Computed values

Formula, Case, Method, Remark, Core-level Si 2p binding-energy shift (relative to the mean line inside the amorphous SiO2 without the defect) [eV], Initial-state part of the Si 2p shift (relative to the mean line inside the amorphous SiO2 without the defect) [eV]
all-amorphous Hf₀.₅Zr₀.₅O₂-on-SiO₂ stack, Si atom (bonded to 4 O at 1.60 to 1.65 Å; 3.4 Å from the defect's centre; 2.3 Å into the amorphous SiO2 from the interface) at interstitial H (charge +1; 2.0 Å into the amorphous SiO2 from the interface) in a stack, PBEsol ΔSCF on HSE06 geometries, atoms' shifts narrowly missed their lab check; one small model of the interface; the frozen core made Si's shifts 12% too large in test molecules; not converged with the cell's size, 0.10, 0.34